DFT results

Formula; Symmetry; System; Functional; Remark; Result; experimental value
η-carbide-type Ti4Ni2O; -; Fe_Ni, 1 of 8 replaced; HSE06; -; substitutional energy 1.18 eV; -
hexagonal Sr3PtGa3Ge2(10-10); P-62m; 12.4 Å thick; HSE06; -; average DOS within approximately ±0.2 eV of the Fermi level 0.406 states/eV per atom; -
monoclinic Fe2CoPdNi2; C2/m; -; EAM (force field); -; volume per atom 11.9 A^3/atom; -
tetragonal NbAu2Zn3(110); P4/mmm; 8.1 Å thick; r2SCAN; -; average DOS within approximately ±0.2 eV of the Fermi level 0.362 states/eV per atom; -
orthorhombic Sr2IrAuIn4(010); Amm2; 4.5 Å thick; HSE06; -; work function φ 3.16 eV; -
tetragonal YbNi2Si2(100); I4/mmm; 3.9 Å thick; r2SCAN; -; "average distance from each atom to its closest neighbor 2.347 Å; film thickness t from the outermost nuclear positions 2.327 Å; closest atom–atom distance 2.247 Å"; -
cubic Si; Ia-3; V_Si (q = 0), supercell size: 32 atoms, reference: pure elements; modified Tersoff (force field); -; energy of formation 1.52 eV; Si (Fd-3m): vacancy formation energy 3.95 eV (single crystal, from unified metal diffusion and crystal growth defect data)
NiAs-type SnCu; -; Mg_Sn, 1 of 16 replaced; r²SCAN+D3(BJ)-ATM; -; substitutional energy -0.14 eV; -
hexagonal GeSi5; P-6m2; As_Si (site 2 of 5), 1 of 40 replaced; WC; doubtful; "total spin magnetic moment of the cell 0.000 μ_B; maximum local spin moment 0.000 μ_B"; -
cubic SrPbAl2O6; Fm-3m; -; PBEsol; -; bulk modulus 159 GPa; -
monoclinic Mg6Sn5Bi; C2/m; V_Mg (q = 0) (next to 2 Bi, 4 Mg and 6 Sn), supercell size: 24 atoms; r²SCAN+rVV10; -; average DOS within approximately ±0.4 eV of the Fermi level 0.377 states/eV per atom; -
WMoS3Te; Pm; sheet, 2 layers; PET-OMat-S+D3(BJ) (machine-learned potential); -; cleavage energy 0.53 J/m²; -
tetragonal NiAl2Ru2; P4/m; -; PET-OMat-S (machine-learned potential); -; E_form -0.47 eV atom⁻¹; -
trigonal Pt2SeS3; P-3m1; -; r²SCAN+rVV10; doubtful: it includes the strain energy of another functional's geometry; E_form -0.50 eV atom⁻¹; -
monoclinic CoTeI; C2/m; freestanding sheet, number of layers: 2; rVV10; -; cleavage energy 0.40 J/m²; -
InP; P42/mnm; (001) surface, 6.2 Å film; PBEsol; -; ionization potential (IP) 5.10 eV; InP (phase not stated): ionisation energy 5.69 eV (photothreshold)